Calculated properties

- SrCdIn2Cl6 (space group P4mm): r²SCAN+rVV10 DOS effective mass m_d* of the conduction band 0.58 m_0, 300 K effective density of conduction-band states N_C 1.1e+19 cm⁻³, energy distance from the lowest conduction band to the next 1.49 eV, hole eff. mass 1.9 m_0, valence band DOS mass 3.5 m_0, effective density of states in the valence band at 300 K 1.7e+20 cm⁻³
- Cs₂NpSnTe₄ (space group #10), 237Np Mössbauer spectrum: r²SCAN+rVV10 Np isomer shift relative to NpAl₂ 7 mm/s